DFT results

Mo (Im-3m), cleavage through a sheet of Pd on Mo sites in the (100) plane, 2.52 Pd per nm² or 1 per 4 primitive cells of the plane, neutral cell, cut between atomic planes 1.58 Å apart, with Pd on the relaxed surface after cleaving; DFT-r2SCAN (remark: r2SCAN probably overstates the clean faces' magnetism); net Bader charge of palladium -0.74 e; minimum Pd-Mo distance 2.682 Å; height of palladium relative to the outermost substrate atom 0.08 Å
trigonal Ni2Al3 (P-3m1), vacancy-assisted palladium migration, on Ni's site, paired with a vacancy of Ni; DFT-r2SCAN; Bader charge on Pd in the most stable configuration -2.99 e; magnetic moment of the palladium atom in the minimum-energy configuration 0 μB; ground-state relaxation volume 4.1 Å³; d_min(Pd-Al) in the lowest-energy configuration 2.48 Å; d_min(Pd-Ni) in the lowest-energy configuration 2.75 Å
hexagonal molybdenum phosphide (P-6m2), substitutional palladium impurity at the phosphorus site; DFT-r2SCAN; net Bader charge of palladium -0.62 e; magnetic moment on the Pd atom 0 μB; V_rel 5.4 Å³; minimum Pd-Mo distance 2.57 Å; minimum Pd-P distance 3.08 Å
cubic Mo3Al (Pm-3n), vacancy-assisted palladium migration, on Mo's site, paired with a vacancy of Mo; DFT-r2SCAN; Bader charge on Pd in the most stable configuration -1.16 e; magnetic moment of the palladium atom in the minimum-energy configuration 0 μB; ground-state relaxation volume -4.6 Å³; d_min(Pd-Al) in the lowest-energy configuration 2.61 Å; d_min(Pd-Mo) in the lowest-energy configuration 2.66 Å
cubic tantalum carbide (Fm-3m), Pd_i diffusion; DFT-r2SCAN; Bader charge on Pd in the most stable configuration -0.95 e; magnetic moment of the palladium atom in the minimum-energy configuration 0 μB; ground-state relaxation volume 22.1 Å³; d_min(Pd-C) in the lowest-energy configuration 2.04 Å; d_min(Pd-Ta) in the lowest-energy configuration 2.47 Å
HfN (Fm-3m), added Pd atom, having taken the site of one N, which it pushed off; DFT-r2SCAN; net Bader charge of palladium -1.34 e; magnetic moment on the Pd atom 0 μB; V_rel 26.3 Å³; minimum Pd-N distance 2.00 Å; minimum Pd-Hf distance 2.41 Å
Nb2N (P-31m), Pd migration by the interstitial mechanism; DFT-r2SCAN; Bader charge on Pd in the most stable configuration -0.95 e; magnetic moment of the palladium atom in the minimum-energy configuration 0 μB; ground-state relaxation volume 15.7 Å³; d_min(Pd-Nb) in the lowest-energy configuration 2.44 Å; d_min(Pd-N) in the lowest-energy configuration 2.62 Å